[MACE-MPA-0 (machine-learned potential)] Co1 Pd7 (Fm-3m, no. 225): Hill shear modulus = 58.92 GPa, Young's modulus (Voigt–Reuss–Hill average) = 156.6 GPa, second-order elastic constant C11 = 193.3 GPa, second-order elastic constant C12 = 131.7 GPa, second-order elastic constant C44 = 90.72 GPa, VRH Poisson's ratio = 0.329